crystal; symmetry; case; theory; result
RuV7; I4/mmm; -; PBEsol; "elastic constant C33 337.3 GPa; elastic constant C44 38.22 GPa; Poisson's ratio (Hill average) 0.380; longitudinal speed of sound in a polycrystal 6.338 km/s; transverse speed of sound in a polycrystal 2.789 km/s; elastic Debye temperature 399.8 K"
NiMoF6; R-3; -; PBEsol; largest spin moment on one atom 1.514 μB
In2SbSe; P4/mmm; -; MACE-MPA-0 (machine-learned potential); bulk modulus 46 GPa
LaBaSi2; Cmcm; -; HSE06; calculated band gap 0.00 eV
TiWN2; P3m1; -; r²SCAN; formation energy -0.81 eV per atom
LuFrS2; -; slab cut parallel to the (11-20) plane, about 8 Å thick (on the ordered crystal's own axes), with Cs for the outermost Fr; SG4; ionization potential 4.08 eV
Sc5As4Se; Immm; -; MACE-MPA-0 (machine-learned potential); bulk modulus 80 GPa
Y8GaSb3Te4; R-3m; Sn substituting for Sb, 1 in 6; optB88-vdW; density of states within about 0.4 eV of the Fermi level 0.309 states/eV per atom
ZnMgSe2; Cm; -; HSE06; "calculated widest gap near the Fermi level 2.864 eV; calculated gap between filled and empty levels 2.864 eV"
Hf2PSe2; R-3m; 2D sheet, 1 layer; rVV10; cleavage energy 0.45 J/m²
WYN3; Cmcm; neutral N vacancy (VN) (4-fold site), 30-atom cell; HSE06; "calculated widest gap near the Fermi level 1.961 eV; calculated gap between filled and empty levels 0.000 eV"
Co3Sc6AsP2; C2; -; PBEsol; bulk modulus 115 GPa